{"compound": "P2/c GdTaO4(010) on P2/c LuTaO4(010)", "method": "r²SCAN+rVV10 with HSE06 band edges", "remark": "4f levels left out", "valence band discontinuity ΔE_v (positive if higher in GdTaO4) [eV]": -0.00407, "conduction band discontinuity ΔE_c (positive if higher in GdTaO4) [eV]": -0.110}
{"compound": "defect chalcopyrite ZnIn2Se4(001) deposited on antiferroelectric PbZrO3(001), lattice match 2", "method": "r²SCAN+rVV10 with HSE06 band edges", "valence band discontinuity ΔE_v (positive if higher in ZnIn2Se4) [eV]": 1.07, "conduction band discontinuity ΔE_c (positive if higher in ZnIn2Se4) [eV]": -0.646}
{"compound": "rhombohedral BaTiF6(11-20) deposited on trigonal HfS2(0001)", "method": "r²SCAN+rVV10 with HSE06 band edges", "valence band discontinuity ΔE_v (positive if higher in BaTiF6) [eV]": -3.76, "conduction band discontinuity ΔE_c (positive if higher in BaTiF6) [eV]": 1.03}
{"compound": "P63/mmc MoSe2(0001) on Fm-3m K2SiF6(111)", "method": "r²SCAN+rVV10 with HSE06 band edges", "valence band discontinuity ΔE_v (positive if higher in MoSe2) [eV]": 4.50, "conduction band discontinuity ΔE_c (positive if higher in MoSe2) [eV]": -4.31}
{"compound": "tetragonal BaTiO3(100) deposited on cubic KZnF3(100)", "method": "r²SCAN+rVV10 with HSE06 band edges", "valence band discontinuity ΔE_v (positive if higher in BaTiO3) [eV]": 2.01, "conduction band discontinuity ΔE_c (positive if higher in BaTiO3) [eV]": -1.08}
{"compound": "half-Heusler HoNiSb(110) deposited on cubic Ge(110), lattice match 2", "method": "r²SCAN+rVV10 with HSE06 band edges", "remark": "4f levels left out", "valence band discontinuity ΔE_v (positive if higher in HoNiSb) [eV]": -0.371, "conduction band discontinuity ΔE_c (positive if higher in HoNiSb) [eV]": -0.628}
{"compound": "monoclinic LuNbO4(010) deposited on tetragonal GeO2(100)", "method": "r²SCAN+rVV10 with HSE06 band edges", "valence band discontinuity ΔE_v (positive if higher in LuNbO4) [eV]": 0.858, "conduction band discontinuity ΔE_c (positive if higher in LuNbO4) [eV]": 2.31}
{"compound": "P63/mmc InGaO3(10-10) on R-3m KHoS2(0001)", "method": "r²SCAN+rVV10 with HSE06 band edges", "remark": "4f levels left out", "valence band discontinuity ΔE_v (positive if higher in InGaO3) [eV]": -2.73, "conduction band discontinuity ΔE_c (positive if higher in InGaO3) [eV]": -2.61}
{"compound": "orthorhombic perovskite BaTiO3(100) deposited on tetragonal LaCuOS(001)", "method": "r²SCAN+rVV10 with HSE06 band edges", "valence band discontinuity ΔE_v (positive if higher in BaTiO3) [eV]": -2.02, "conduction band discontinuity ΔE_c (positive if higher in BaTiO3) [eV]": -1.36}
{"compound": "rhombohedral Bi2GeTe4(0001) deposited on cubic Si(111)", "method": "r²SCAN+rVV10 with HSE06 band edges", "valence band discontinuity ΔE_v (positive if higher in Bi2GeTe4) [eV]": -0.0660, "conduction band discontinuity ΔE_c (positive if higher in Bi2GeTe4) [eV]": -0.838}
{"compound": "SiC(110) (F-43m) deposited on cubic CaO(100)", "method": "r²SCAN+rVV10 with HSE06 band edges", "valence band discontinuity ΔE_v (positive if higher in SiC) [eV]": 1.52, "conduction band discontinuity ΔE_c (positive if higher in SiC) [eV]": -1.57}
{"compound": "cubic perovskite RbCaF3(110) deposited on orthorhombic Au2O3(010)", "method": "r²SCAN+rVV10 with HSE06 band edges", "valence band discontinuity ΔE_v (positive if higher in RbCaF3) [eV]": -3.06, "conduction band discontinuity ΔE_c (positive if higher in RbCaF3) [eV]": 3.16}
{"compound": "tetragonal SrO2(001) deposited on hexagonal MoTe2(0001)", "method": "r²SCAN+rVV10 with HSE06 band edges", "valence band discontinuity ΔE_v (positive if higher in SrO2) [eV]": -1.11, "conduction band discontinuity ΔE_c (positive if higher in SrO2) [eV]": 2.38}
{"compound": "cubic BP(110) deposited on orthorhombic MgB4(101)", "method": "r²SCAN+rVV10 with HSE06 band edges", "valence band discontinuity ΔE_v (positive if higher in BP) [eV]": -0.877, "conduction band discontinuity ΔE_c (positive if higher in BP) [eV]": 0.399}
{"compound": "rhombohedral MnTiO3(0001) deposited on rhombohedral CaCO3(0001)", "method": "r²SCAN+rVV10 with HSE06 band edges", "valence band discontinuity ΔE_v (positive if higher in MnTiO3) [eV]": 3.37, "conduction band discontinuity ΔE_c (positive if higher in MnTiO3) [eV]": -0.410}
{"compound": "I-42d CuInSe2(110) on Pm-3m SrTiO3(110)", "method": "r²SCAN+rVV10 with HSE06 band edges", "valence band discontinuity ΔE_v (positive if higher in CuInSe2) [eV]": 2.51, "conduction band discontinuity ΔE_c (positive if higher in CuInSe2) [eV]": -0.0846}
{"compound": "cubic KMgF3(100) deposited on trigonal La2O3(0001)", "method": "r²SCAN+rVV10 with HSE06 band edges", "valence band discontinuity ΔE_v (positive if higher in KMgF3) [eV]": -3.02, "conduction band discontinuity ΔE_c (positive if higher in KMgF3) [eV]": 1.50}
{"compound": "cubic GaAs(110) deposited on orthorhombic Nd2S3(101)", "method": "r²SCAN+rVV10 with HSE06 band edges", "remark": "4f levels left out", "valence band discontinuity ΔE_v (positive if higher in GaAs) [eV]": 0.620, "conduction band discontinuity ΔE_c (positive if higher in GaAs) [eV]": 0.496}
{"compound": "layered perovskite Ca3Ti2O7(110) deposited on monoclinic TaON(100)", "method": "r²SCAN+rVV10 with HSE06 band edges", "valence band discontinuity ΔE_v (positive if higher in Ca3Ti2O7) [eV]": -0.996, "conduction band discontinuity ΔE_c (positive if higher in Ca3Ti2O7) [eV]": -0.0412}
{"compound": "cubic ZnTe(110) deposited on β-SiB3(010)", "method": "r²SCAN+rVV10 with HSE06 band edges", "valence band discontinuity ΔE_v (positive if higher in ZnTe) [eV]": 1.21, "conduction band discontinuity ΔE_c (positive if higher in ZnTe) [eV]": 1.05}
{"compound": "rhombohedral Ba2NF(0001) deposited on rhombohedral YOF(0001)", "method": "r²SCAN+rVV10 with HSE06 band edges", "valence band discontinuity ΔE_v (positive if higher in Ba2NF) [eV]": 4.13, "conduction band discontinuity ΔE_c (positive if higher in Ba2NF) [eV]": -0.692}
{"compound": "trigonal CaZn2P2(0001) deposited on cubic SrF2(111)", "method": "r²SCAN+rVV10 with HSE06 band edges", "valence band discontinuity ΔE_v (positive if higher in CaZn2P2) [eV]": 5.89, "conduction band discontinuity ΔE_c (positive if higher in CaZn2P2) [eV]": -1.68}
{"compound": "cubic ZnTe(110) deposited on hexagonal Na3As(0001)", "method": "r²SCAN+rVV10 with HSE06 band edges", "valence band discontinuity ΔE_v (positive if higher in ZnTe) [eV]": -1.02, "conduction band discontinuity ΔE_c (positive if higher in ZnTe) [eV]": 0.294}
{"compound": "cubic GaSb(110) deposited on α-SrTa2O6(001)", "method": "r²SCAN+rVV10 with HSE06 band edges", "valence band discontinuity ΔE_v (positive if higher in GaSb) [eV]": 4.25, "conduction band discontinuity ΔE_c (positive if higher in GaSb) [eV]": 0.0626}